DFT results

Th2C in R-3m was studied in r2SCAN+D4, where its density equals 10.67 g/cm³, its energy above competing phases equals 43 meV/atom and its states at Fermi level equals 0.75 per eV per atom.

The (112) surface of MgNiGa2 in Cmcm (no spin) was studied in r2SCAN+rVV10, where its surface energy equals 1.35 J/m².

Within r2SCANh, Ca23HgSn4O32 in Cmmm is found to have a volume of 14.3 Å³ per atom.

Within HSE06, Mg7Co2O9 in C2/m is found to have a formation energy of -2.51 eV per atom.

Ti2Tl2N in P6_3/mmc was studied in r2SCAN, where its calculated band gap equals 0.00 eV.

the ordered Cu2Te2.5Se0.5(201) surface in Pmmn was studied in r2SCAN, where its surface energy equals 0.27 J/m².

the SrLuCuS3(010) surface in Cmcm was studied in r2SCAN, where its surface energy equals 0.75 J/m².

LiZnAsO4 in I-4 was studied in HSE06, where its calculated band gap equals 5.19 eV.

the Zn6GaHfTiO4N5(010) surface in Cc was studied in r2SCAN (remark: on (010), C next to Hf, H to Hf and O), where its barrier to splitting gaseous CH4 in r2SCAN equals 0.05 eV, its barrier to splitting adsorbed CH4 in r2SCAN equals 0.60 eV and its transition-state energy for splitting CH4 in r2SCAN equals 0.05 eV.

Mg16PdTi15O48 in R3 was studied in r2SCAN, where its calculated band gap equals 2.27 eV.

Within r2SCAN, the (301) surface of IrCu17P9 in I-4m2 (slab: large) is found to have an adsorption energy of H2O by r2SCAN of -0.52 eV, an adsorption energy of NH3 by r2SCAN of -0.90 eV and an adsorption energy of H2O less that of NH3 by r2SCAN of 0.38 eV.

LaPt3Be2 in P6/mmm was studied in r2SCAN, where its bulk modulus equals 165 GPa.